Simulation summary

PET-OMAD-S (machine-learned potential) gives RbRhS2 [R3m, #160] a Hill shear modulus of 35.20 GPa, an E_VRH of 90.44 GPa, an elastic stiffness coefficient c11 of 130.4 GPa, an elastic stiffness coefficient c12 of 53.27 GPa, an elastic stiffness coefficient c13 of 40.97 GPa and an elastic stiffness coefficient c33 of 105.0 GPa.